We ran r2SCAN meta-GGA on Mn_Li (6-fold site) in lithium mercury phosphide Li₄HgP₂ [R3̄m] (1 out of 16) and found that its total spin magnetic moment of the cell is 4 μB and its largest local spin magnetic moment μ_spin is 4.004 μB. We ran GGA-PBEsol on Siᵢ× in langasite Ba₃Fe₃O₁₄Si₂Ta (46 atoms per supercell) (remark: not the ground state) and found that its total spin magnetic moment of the cell is 26 μB and its largest local spin magnetic moment μ_spin is 3.523 μB. When Pt_Nb in GdNbO₄ (gadolinium orthoniobate) [C2/c] (1 out of 4) is calculated with r2SCAN meta-GGA, the total spin magnetic moment of the cell is 29 μB and the largest local spin magnetic moment μ_spin is 6.936 μB. We ran DFT-LDA on Mo_Nb (6-fold site) in Dion–Jacobson layered perovskite CsNb₃O₁₀Sr₂ (1 out of 6) (remark: doubtful) and found that its total spin magnetic moment of the cell is 0.152 μB and its largest local spin magnetic moment μ_spin is 0.093 μB.